Simulation summary

Formula; Functional; Result
3C-Ag(110)/monoclinic ditellurium pentoxide (001), lattice match 3; r²SCAN+rVV10; "shortest nearest-neighbor distance across the interface 2.25 angstrom; dipole-induced potential shift at the interface -0.942 eV"
rhombohedral Ba₂NF(101̄4)/cubic silicon(100); r²SCAN+rVV10; shortest nearest-neighbor distance across the interface 1.73 angstrom
P-6m2 NbN(10-10) on Amm2 KNbO3(010), fit 3; r²SCAN+rVV10; "shortest nearest-neighbor distance across the interface 1.91 angstrom; dipole-induced potential shift at the interface 1.46 eV"
P63/mmc Os(0001) on I4/mmm Ca4Bi2O(001); r²SCAN+rVV10; "shortest nearest-neighbor distance across the interface 2.88 angstrom; dipole-induced potential shift at the interface 2.61 eV"
hexagonal strontium(101̄1)/monoclinic lithium orthotantalate (010); r²SCAN+rVV10; "shortest nearest-neighbor distance across the interface 2.52 angstrom; dipole-induced potential shift at the interface 0.824 eV"
tetragonal dimolybdenum boride (101)/cubic magnesium selenide (100), lattice match 2; r²SCAN+rVV10; "shortest nearest-neighbor distance across the interface 2.43 angstrom; dipole-induced potential shift at the interface 0.937 eV"
Fm-3m VN(100) on P4/nmm ThOS(001); r²SCAN+rVV10; "shortest nearest-neighbor distance across the interface 2.58 angstrom; dipole-induced potential shift at the interface -0.806 eV"
monoclinic germanium disulfide (001)/cubic carbon(111); r²SCAN+rVV10; shortest nearest-neighbor distance across the interface 1.81 angstrom
orthorhombic Ru₂Si(001)/ilmenite-type calcium stannate (101̄4); r²SCAN+rVV10; "shortest nearest-neighbor distance across the interface 1.68 angstrom; dipole-induced potential shift at the interface 0.808 eV"
cubic TbHg(100)/rhombohedral lithium niobate (112̄0); r²SCAN+rVV10; "shortest nearest-neighbor distance across the interface 2.17 angstrom; dipole-induced potential shift at the interface -0.395 eV"
P-3m1 Sc2C(01-11) on Pna21 ZnCl2(010); r²SCAN+rVV10; "shortest nearest-neighbor distance across the interface 2.55 angstrom; dipole-induced potential shift at the interface -1.28 eV"
Fd-3m TiW(111) [bcc (111)] on Fd-3m Si(111); r²SCAN+rVV10; "shortest nearest-neighbor distance across the interface 2.38 angstrom; dipole-induced potential shift at the interface -0.224 eV"